Calculated properties

Crystal  System  Theory  Bond-breaking C···I distance [Å]  Mayer bond order for the C-I bond being cleaved  r(Ir–C) for the bond being formed [Å]  Mayer bond index for the forming Ir-C bond  r(Ir–I) for the bond being formed [Å]  Mayer bond index for the forming Ir-I bond
transition state of the gas-phase oxidative addition Ir(C2H4)(acac) + CH3CH2I → Ir(C2H4)(C2H5)(acac)I  singlet path; acac: acetylacetonate  ωB97X-D3(BJ)  2.36  0.74  2.58  0.29  2.59  0.66